DFT results

formula & symmetry & system & method & remark & result \\
\hline
Al2CoCu3O6 & P63/mcm, no. 193 & - & r²SCAN+U & - & crystallographic density Dx 5.59 g/cm³; ΔE vs. competing phases -3 meV/atom \\
MgAgNa3TeO6 & C2, no. 5 & - & r2SCAN & - & crystallographic density Dx 4.96 g/cm³; ΔE vs. competing phases 19 meV/atom; cohesive energy per atom 3.95 eV per atom \\
Ta9Co8CuGa2Ge7 & I-4m2 & (109) surface, no spin & r2SCAN & may be polar & surface energy per unit area 2.50 J m⁻² \\
CdLi2Te2 & P3m1, no. 156 & - & HSE06 & - & calculated band-gap energy 1.95 eV \\